CaF2-type iron disilicide / r2SCAN meta-GGA / electronic density of states near the Fermi level (within about 0.2 eV): 0.839 states/eV per atom / average Fermi velocity: 4.361 10⁵ m/s
CdO (Fm-3m), +1.6% biaxial strain in the (001) plane, other dimensions held / WC / electronic density of states near the Fermi level (within about 0.2 eV): 0.243 states/eV per atom / average Fermi velocity: 2.233 10⁵ m/s
CuAl2-type AgIn2, +1% axial strain in the [110] direction / DFT (PBEsol) / electronic density of states near the Fermi level (within about 0.2 eV): 0.393 states/eV per atom
K2PdNiH6 (P-3m1, no. 164) / OFR2 / electronic density of states near the Fermi level (within about 0.2 eV): 0.091 states/eV per atom
V2CuGa (Ama2) / r2SCAN meta-GGA (remark: doubtful) / electronic density of states near the Fermi level (within about 0.2 eV): 0.857 states/eV per atom
AlB2-type zirconium diboride, uniaxially strained by -3% along [1-100], zero transverse strain / HSE06 hybrid DFT / electronic density of states near the Fermi level (within about 0.2 eV): 0.079 states/eV per atom / E_strain: 18.73 meV/atom / uniaxial stress (tension positive): -20.24 GPa
FeIr2Ga3 (P4/mmm, no. 123) / vdW-DF2 / electronic density of states near the Fermi level (within about 0.2 eV): 0.465 states/eV per atom
ZnLi7 (Fm-3m, no. 225) / DFT (PBEsol) / electronic density of states near the Fermi level (within about 0.2 eV): 0.465 states/eV per atom
NpIr2Ge2 (I4/mmm, no. 139) / TASK / electronic density of states near the Fermi level (within about 0.2 eV): 0.671 states/eV per atom / spin polarization P close to the Fermi level: 50.21 % / largest atomic spin magnetic moment: 4.050 μB
Zn7Al (Fm-3m) / DFT (PBEsol) / electronic density of states near the Fermi level (within about 0.2 eV): 0.277 states/eV per atom / VRH shear modulus G: 30.47 GPa / VRH-averaged elastic modulus E: 81.86 GPa / elastic stiffness constant C11: 151.6 GPa / elastic stiffness constant C12: 54.94 GPa / elastic stiffness constant C44: 22.17 GPa
V6WFe (Amm2), +1% biaxial strain in the (001) plane, other dimensions held / HSE06 hybrid DFT / electronic density of states near the Fermi level (within about 0.2 eV): 0.718 states/eV per atom / E_strain: 3.856 meV/atom / mean biaxial stress (tension positive): 4.617 GPa
V3Nb2 (R-3m) / LAK / electronic density of states near the Fermi level (within about 0.2 eV): 1.585 states/eV per atom
HfZrTaS6 (P3m1, no. 156) / TASK / electronic density of states near the Fermi level (within about 0.2 eV): 0.258 states/eV per atom
Rh2GeAs (Pmc2_1, no. 26) / HSE06 hybrid DFT / electronic density of states near the Fermi level (within about 0.2 eV): 0.123 states/eV per atom
HfW2N (P4/nmm, no. 129) / DFT (PBEsol) / electronic density of states near the Fermi level (within about 0.2 eV): 0.503 states/eV per atom / VRH shear modulus G: 147.3 GPa / VRH-averaged elastic modulus E: 378.6 GPa / elastic stiffness constant C11: 479.9 GPa / elastic stiffness constant C12: 193.7 GPa / elastic stiffness constant C13: 194.5 GPa
Cr3Ni (Pm-3n, no. 223) / r²SCAN+rVV10 / electronic density of states near the Fermi level (within about 0.2 eV): 1.383 states/eV per atom